Computed values

rearranged form of amorphous HfO2 with F, then modified (O replaced by 2 F: 0.8 per nm²), recoil ejection of HfF from the surface, kick along the outward normal to the group HfF as a whole, which has 2 Hf-O and 5 Hf-F bonds to the surface and whose Hf lies 1.77 Å below the highest atom, 1.19 nm² cell at 0 K / r2SCAN molecular dynamics (remark: not checked against measurements; it probably comes clear as an ion, and the cost of making it neutral is counted; may be off, as the trajectory didn't conserve energy well; a learned potential made the glass) / outward E_kin of HfF₅ after escape (estimate for 16.41 eV recoil): 0.28 eV